Task: estimate the r²SCAN+rVV10 result for NaScTiO4 [Pmc21].
Answer: minimum energy spacing between the highest and second-highest valence bands near the band edge 0.00 eV, smallest principal effective mass of holes 0.93 m₀, largest principal effective mass of holes 6.01 m₀, magnitude of the exchange splitting of the valence band edge 0.00 eV and splitting between the top two valence bands at the VBM 0.11 eV

Task: estimate the r²SCAN+rVV10 result for Ho3CoO6 [Cmc21, orthorhombic].
Answer: minimum energy spacing between the highest and second-highest valence bands near the band edge 0.00 eV, smallest principal effective mass of holes 15.25 m₀, magnitude of the exchange splitting of the valence band edge 0.62 eV and splitting between the top two valence bands at the VBM 0.01 eV

Task: estimate the r²SCAN+rVV10 result for Li2NbOF5 [Cm, monoclinic].
Answer: minimum energy spacing between the highest and second-highest valence bands near the band edge 0.20 eV, smallest principal effective mass of holes 2.49 m₀, largest principal effective mass of holes 43.43 m₀, magnitude of the exchange splitting of the valence band edge 0.00 eV and splitting between the top two valence bands at the VBM 0.48 eV